Simulation summary

Calculations on W on In's site next to a vacancy of Zn in InGaZnO4 (P2/m) (Ga and Zn ordered in rows, charge 0, spin 1/2, on the In site with 6 O at a mean 2.19 Å, about C1 symmetry) with HSE (remark: sensitive to the k-mesh) yield a net spin on all the Ga atoms of 0.01 electrons, a net spin on all the In atoms of 0.04 electrons, a net spin on all the O atoms of 0.18 electrons, a net spin on all the W atoms of 0.76 electrons and a net spin on all the Zn atoms of 0.01 electrons. With HSE, we obtain for the Ga_Ge-Ga_Ge associate in argutite (GeO₂) (net charge 0, S = 1 spin state, roughly Cs-symmetric) a net spin on all the Ga atoms of -0.02 electrons, a net spin on all the Ge atoms of -0.03 electrons and a net spin on all the O atoms of 2.05 electrons. With DD-PBE0 on HSE06 geometries, we obtain for the V_Ga-O_P associate in GaP (charge state 0, S = 1, approximately C_3v symmetry) a net spin on all the Ga atoms of 0.19 electrons, a net spin on all the O atoms of 0.00 electrons and a net spin on all the P atoms of 1.80 electrons. Calculations on P on N's site next to P on N's site in wurtzite GaN (P63mc) (charge +1, spin 1/2, about Cs symmetry) with r2SCAN on HSE06 geometries (remark: this charge is never the stable one) yield a net spin on all the Ga atoms of 0.15 electrons, a net spin on all the N atoms of 0.32 electrons and a net spin on all the P atoms of 0.53 electrons. Calculations on the Sn_Si-Ga_Si associate in α-quartz SiO₂ (P3₂21) (charge state 0, total spin 1/2, approximate point group C1) with HSE yield a net spin on all the Ga atoms of -0.01 electrons, a net spin on all the O atoms of 1.02 electrons, a net spin on all the Si atoms of 0.00 electrons and a net spin on all the Sn atoms of -0.01 electrons. Calculations on the S_Si-Ga_Si associate in Si (defect charge 0, electron spin 1/2, point symmetry close to C_3v) with r2SCAN on HSE06 geometries (remark: probably depends on the cell's size) yield a net spin on all the Ga atoms of 0.02 electrons, a net spin on all the S atoms of 0.04 electrons and a net spin on all the Si atoms of 0.94 electrons. With HSE, we obtain for Ga on Ge's site next to S on Ge's site in diamond-cubic Ge (Fd-3m) (at the measured lattice, charge 0, spin 1/2, about C3v symmetry) (remark: the cell is far too small for this state; sensitive to the k-mesh) a net spin on all the Ga atoms of 0.01 electrons, a net spin on all the Ge atoms of 0.93 electrons and a net spin on all the S atoms of 0.06 electrons. With HSE, we obtain for Li on Ga's site in beta-Ga2O3 (C2/m) (charge -1, spin 1/2, on the Ga site with 4 O at a mean 1.84 Å, about Cs symmetry) a net spin on all the Ga atoms of -0.02 electrons, a net spin on all the Li atoms of 0.00 electrons and a net spin on all the O atoms of 1.02 electrons.